{"formula": "Cu", "sg": "Fm-3m", "case": "cleavage along a (111) plane doped with Ir at Cu sites, 4.52 Ir atoms/nm² (1 per 4 primitive surface cells), charge-neutral supercell, cleaved between atomic layers 2.06 Å apart", "xc": "r2SCAN meta-GGA", "remark": "this method missed its lab check", "change in relaxed cleavage energy per iridium atom (energy of segregation from the crystal to the cleaved surface, negative means embrittlement) [eV]": 0.28, "relative change in relaxed work of separation with respect to the pure crystal [%]": 6.4}